{"compound": "tetragonal TiPt5Ga", "space_group": "P4/mmm, no. 123", "method": "PBEsol+SOC", "resistivity ρa at T = 300 K [μΩ-cm]": 13, "ρc(300 K) [μΩ-cm]": 36}
{"compound": "orthorhombic Mg6Ge2Si", "space_group": "Immm, no. 71", "system": "conduction electrons", "method": "r2SCAN+SOC", "remark": "The undoped crystal's own electrons and holes change the coefficient by 10 μV/K or more up to 10¹⁹ per cm³ at 600 K and up to 10¹⁹ at 900 K, and the second set's often at heavier doping and lower temperature too. Those values hang on the gap, and on giving electrons and holes the same relaxation time. r2SCAN usually makes a gap too narrow. HSE06 gives these bands a gap of 0.47 eV", "thermoelectric power (TEP) at 600 K with doping of 1e+18 per cubic centimetre [uV/K]": -214, "thermoelectric power (TEP) at 600 K with doping of 1e+19 per cubic centimetre [uV/K]": -319, "thermoelectric power (TEP) at 600 K with doping of 1e+20 per cubic centimetre [uV/K]": -158, "thermoelectric power (TEP) at 600 K with doping of 1e+21 per cubic centimetre [uV/K]": -64}
{"compound": "hexagonal Hf6CoBi2", "space_group": "P-62m, no. 189", "method": "PBEsol+SOC", "electron-phonon resistivity at 300 K [μΩ-cm]": 68}
{"compound": "CsGaS3", "space_group": "P21/c", "method": "r2SCAN+rVV10", "cesium phonon band centre [cm⁻¹]": 49, "gallium phonon band centre [cm⁻¹]": 188, "sulfur phonon band centre [cm⁻¹]": 237}
{"compound": "CuAuF5", "space_group": "C2/c", "method": "r2SCAN+rVV10", "mass-specific isochoric heat capacity at 298 K [J/(g K)]": 0.408}
{"compound": "orthorhombic Ba2InSbSe5", "space_group": "Cmc2_1, no. 36", "system": "conduction electrons", "method": "HSE06+SOC", "thermoelectric power (TEP) at 600 K with doping of 1e+18 per cubic centimetre [uV/K]": -540, "thermoelectric power (TEP) at 600 K with doping of 1e+19 per cubic centimetre [uV/K]": -349, "thermoelectric power (TEP) at 600 K with doping of 1e+20 per cubic centimetre [uV/K]": -183, "thermoelectric power (TEP) at 600 K with doping of 1e+21 per cubic centimetre [uV/K]": -44}
{"compound": "monoclinic Ba2Ni3O8", "space_group": "C2/m, no. 12", "system": "holes in the valence band", "method": "r2SCAN+U+SOC", "remark": "The undoped crystal's own electrons and holes change the coefficient by 10 μV/K or more up to 10¹⁸ per cm³ at 600 K and up to 10¹⁹ at 900 K, and the second set's often at heavier doping and lower temperature too. Those values hang on the gap, and on giving electrons and holes the same relaxation time. HSE06 gives these bands a gap of 2.23 eV", "thermoelectric power (TEP) at 600 K with doping of 1e+18 per cubic centimetre [uV/K]": 740, "thermoelectric power (TEP) at 600 K with doping of 1e+19 per cubic centimetre [uV/K]": 565, "thermoelectric power (TEP) at 600 K with doping of 1e+20 per cubic centimetre [uV/K]": 367, "thermoelectric power (TEP) at 600 K with doping of 1e+21 per cubic centimetre [uV/K]": 170}
{"compound": "orthorhombic La2SnO2S3", "space_group": "Pnma, no. 62", "method": "r²SCAN", "average LO phonon energy [meV]": 39}
{"compound": "rhombohedral Gd6WO12", "space_group": "R-3, no. 148", "system": "at 300 K", "method": "r²SCAN", "κph [W/(m K)]": 4.0, "lattice thermal conductivity without isotope scattering [W/(m K)]": 4.0, "lattice thermal conductivity κL for 100 nm grains [W/(m K)]": 2.7, "thermal diffusivity due to phonons [mm²/s]": 1.7, "CV per unit volume [MJ/(m³ K)]": 2.38, "specific-heat-weighted anharmonic phonon linewidth in percent of frequency": 2.6}
{"compound": "Ca2Sn", "space_group": "Pnma", "system": "holes", "method": "HSE06+SOC", "thermoelectric power (TEP) at 900 K with doping of 1e+18 per cubic centimetre [uV/K]": -29, "thermoelectric power (TEP) at 900 K with doping of 1e+19 per cubic centimetre [uV/K]": 145, "thermoelectric power (TEP) at 900 K with doping of 1e+20 per cubic centimetre [uV/K]": 162, "thermoelectric power (TEP) at 900 K with doping of 1e+21 per cubic centimetre [uV/K]": 47}
{"compound": "trigonal Cs3As5O9", "space_group": "P31m, no. 157", "system": "holes in the valence band", "method": "r2SCAN+SOC", "maximum S²σ/τ at 300 K [×10¹⁰ W/(m K² s)]": 11, "maximum S²σ/τ at 600 K [×10¹⁰ W/(m K² s)]": 11, "maximum S²σ/τ at 900 K [×10¹⁰ W/(m K² s)]": 9.3}
{"compound": "monoclinic NbO2", "space_group": "C2, no. 5", "system": "at 600 K", "method": "r²SCAN", "size of cubic forces relative to harmonic forces in per cent for classical thermal motion": 22, "% of heat-carrying phonon scattering from 4ph processes": 10, "wave-like tunneling share of κL in percent": 13}